Computed values

* CoNi₆Zn in P4/mmm: r²SCAN mean Bader charge (Co) 0.24 e, mean Bader charge (Ni) -0.09 e, mean Bader charge (Zn) 0.30 e
* CeK₃O₉Ta₂ in P3̄m1: r²SCAN mean Bader charge (K) 0.85 e, mean Bader charge (Ce) 2.40 e, mean Bader charge (Ta) 3.02 e, mean Bader charge (O) -1.22 e
* Co₂Ga₃RuZr₃ in P6̄2m: r²SCAN mean Bader charge (Zr) 1.48 e, mean Bader charge (Co) -1.19 e, mean Bader charge (Ru) -1.08 e, mean Bader charge (Ga) -0.33 e
* Co₃GaLa₂ in Fmmm: r²SCAN mean Bader charge (La) 1.39 e, mean Bader charge (Co) -0.72 e, mean Bader charge (Ga) -0.62 e
* ClO₃ScTe in Pnma: r²SCAN mean Bader charge (Sc) 2.15 e, mean Bader charge (Te) 2.40 e, mean Bader charge (Cl) -0.76 e, mean Bader charge (O) -1.26 e
* CoPt in Cm: r²SCAN mean Bader charge (Co) 0.50 e, mean Bader charge (Pt) -0.50 e
* At₂Gd₂Ge in P3̄m1: r2SCAN+rVV10 mean Bader charge (Gd) 1.63 e, mean Bader charge (Ge) -1.97 e, mean Bader charge (At) -0.65 e
* C₃₈H₃₀Cl₂O₂P₂Ru in P1̄: r2SCAN+rVV10 mean Bader charge (Ru) 0.82 e, mean Bader charge (H) 0.06 e, mean Bader charge (C) -0.07 e, mean Bader charge (P) 1.86 e, mean Bader charge (O) -1.19 e, mean Bader charge (Cl) -0.60 e
* Pd2Zn3Al in C2/c: r²SCAN mean Bader charge (Pd) -1.02 e, mean Bader charge (Zn) 0.16 e, mean Bader charge (Al) 1.55 e
* Br₂ClI₃Rb₆ in C2/m: r2SCAN+rVV10 mean Bader charge (Rb) 0.83 e, mean Bader charge (I) -0.81 e, mean Bader charge (Br) -0.84 e, mean Bader charge (Cl) -0.87 e
* Rb2AgCl3 in Pnma: r2SCAN+rVV10 mean Bader charge (Rb) 0.85 e, mean Bader charge (Ag) 0.53 e, mean Bader charge (Cl) -0.75 e
* Mg6In5Bi in Cmmm: r²SCAN mean Bader charge (Mg) 1.41 e, mean Bader charge (In) -1.39 e, mean Bader charge (Bi) -1.53 e
* Ca2MgAl2Si3O12 in P-1: r²SCAN mean Bader charge (Ca) 1.63 e, mean Bader charge (Mg) 1.77 e, mean Bader charge (Al) 2.58 e, mean Bader charge (Si) 3.32 e, mean Bader charge (O) -1.68 e
* Li2ZrF6 in P-31m: r²SCAN mean Bader charge (Li) 0.92 e, mean Bader charge (Zr) 2.90 e, mean Bader charge (F) -0.79 e
* O₆RhRuSr in P312: r²SCAN mean Bader charge (Sr) 1.72 e, mean Bader charge (Rh) 1.76 e, mean Bader charge (Ru) 2.19 e, mean Bader charge (O) -0.94 e
* AlPd₅Sc₂ in Pbam: r²SCAN mean Bader charge (Sc) 1.66 e, mean Bader charge (Pd) -0.99 e, mean Bader charge (Al) 1.64 e